Calculated properties

## boron phosphide, two-dimensional crystal
r²SCAN results
CBM depth below vacuum: 4.2 eV

## tetragonal niobium phosphide (space group I4_1md)
r²SCAN results
minimum optical phonon frequency ω_min at the Γ point (imaginary modes negative): 181.1 1/cm